Simulation summary

Crystal  Space group  Functional  Energy of formation [eV per atom]
tetragonal Cl2F4PtRb2  I4/mmm, tetragonal  r2SCAN+rVV10  -2.10
hexagonal NiPSc  P-6m2, hexagonal  r²SCAN  -1.26
trigonal Li2Se2Zn  P3m1, trigonal  r²SCAN  -1.16
Rb2RhH7  Fmm2  r²SCAN  -0.31